DFT results

crystal  case  method  remark  result
gas-phase dissociative electron attachment e⁻ + HfCl(NMe2)3 → HfCl(NMe2)2 + NMe2⁻  -  B2GP-PLYP-D3(BJ)//ωB97X-D3(BJ)  not checked against measurements  thermochemical threshold at 0 K 3.83 eV
fluorinated wurtzite ZnO(0001), with 5.6 bridging F per nm²  band of the symmetric Zn-F stretch of F bonded to three Zn (mixed with the motion of the slab's own bonds; 6 modes per cell), 1.1 nm² per periodic cell  r2SCAN+rVV10  such values missed their lab check in r2SCAN+rVV10; the slab has an unscreened polarization field; less sure, as it couples to atoms that were held  harmonic band position averaged over modes with intensities as weights 365 1/cm
acid–base equilibrium [CrF(H2O)5]²⁺ ⇌ H⁺ + [CrF(OH)(H2O)4]⁺ in aqueous medium  -  PBE0-D3(BJ)/SMD//B3LYP-D4 with 12 explicit outer waters  the same calculation in ωB97M-V/SMD missed its lab check; the method's mean absolute error on like measurements is 2.2 log units  acid ionization constant (pK_a) at 25 °C 1.9
P42/nmc-phase Hf0.5Zr0.5O2 (tetragonal)  epitaxially strained to the (101) plane of the polar phase at -1% biaxial strain, in its own lowest-energy orientation, single Hf16Zr16O64 SQS  r²SCAN  not checked against measurements  average high-frequency dielectric constant ε_∞ 4.91
Pd on free-standing 1L h-BN with a V_B whose 3 under-coordinated rim atoms are replaced by O  relaxed adsorption geometry  r2SCAN+rVV10  -  Q_B(Pd) 0.06 e; Hirshfeld magnetic moment of Pd 0.00 Bohr magnetons; total spin moment M_tot 0 Bohr magnetons; minimum Pd–N distance 2.11 Å
monoclinic hafnia  La_Hf–H_i, charge -1, spin 1/2, about C1 symmetry, nucleus: La with 7 O at 2.24 to 2.48 Å and 1 H at 2.83 Å, part of the defect, 3.51 Å from the atom with the most spin  HSE  hardly checked against measurements for such a metal; this charge is never the stable one; the isotropic part lacks core polarization  smallest-magnitude principal value of the HFC tensor A(¹³⁹La) -0.60 MHz; lanthanum-139 principal hyperfine constant A_2 (second largest in magnitude) -2.64 MHz; principal ¹³⁹La hyperfine coupling of largest magnitude -3.10 MHz
gas-phase reaction SiH3(NEtMe) → SiH4 + MeN=CHMe  -  CCSD(T)//PBE0-D3(BJ)  not checked against measurements  enthalpy change of the reaction at 298 K 112.9 kJ/mol
β-Si3N4(0001) with 6.0 NH2 and 6.0 NH per nm²  band of the symmetric N-H stretch of NH2 bonded to Hf (one mode per cell) at the reacting site after the step N-HfCl3* + NH3 → N-HfCl2(NH2)* + HCl (earlier: HfCl4 binds at N-H and loses Cl as HCl), 1.5 nm² cell  GGA-PBEsol  such values missed their lab check in r2SCAN+rVV10; the product may have lower forms  harmonic frequency ω 3357 1/cm